Formula, Case, Theory, Remark, Quadrupole coupling C_Q of ⁷¹Ga [MHz], Field-gradient asymmetry η
InGaZnO4 in a low-density amorphous state at 5.24 g/cm³, "Ga atom (bonded to 5 O; to 4 O without the defect; 2.56 Å from the defect) at an O vacancy (charge 0; the missing O was bonded to 2 Ga and 1 Zn; nearest metals Zn at 1.5 Å, Ga at 1.5 Å, Ga at 2.6 Å, In at 3.3 Å and In at 3.8 Å)", r2SCAN meta-GGA, such values missed their lab check; a learned potential made the glass; includes a lasting rearrangement of the glass, 18.6, 0.25